* SnO, nanosheet: r²SCAN+D3(BJ) EA 2.84 eV